DFT results

compound & system & theory & remark & average a-axis polar displacement of magnesium atoms [Å] & mean polar off-centring of magnesium along the b axis [Å] & mean Mg polar displacement ⟨u_c⟩ [Å] & ionic polarization calculated from formal charges [μC cm⁻²] \\
\hline
rock-salt MgO with 2 Be for Mg in 16 formula units & one quasi-random cell, (001) film at +2% biaxial strain, space group P1, pseudocubic axes a ≤ b & LDA & not checked against measurements; includes local shifts around the defects & 0.032 & 0.017 & 0.021 & 19.7 \\